formula & symmetry & system & functional & remark & calculated electronic band gap [eV] \\
\hline
orthorhombic BiSbTe$_{3}$ & No. 31 & - & HSE06+D3 & - & 0.90 \\
trigonal Ge$_{2}$Bi$_{2}$S$_{5}$ & No. 164 & - & HSE06 & - & 0.97 \\
monoclinic NbVO$_{5}$(010) & No. 11 & 9.2 Å film & HISS & - & 3.86 \\
monoclinic Rb$_{2}$Li$_{2}$Zn$_{2}$TeS$_{3}$ & No. 5 & - & PBE0 & - & 3.68 \\
Ti2Si & I4/mcm & - & HSE12s & - & 0.00 \\
tetragonal Y$_{5}$P$_{4}$S(100) & No. 87 & 8.8 Å film & HSE06 & - & 0.00 \\
monoclinic Pb$_{2}$Sn$_{2}$S$_{2}$TeSe & No. 12 & - & HSE12 & doubtful: the cells may differ in a second way, such as a distortion that only some of them made, so their differences needn't come from the stated change & 0.40 \\
cubic RhPS & No. 198 & - & HSE06 & - & 2.30 \\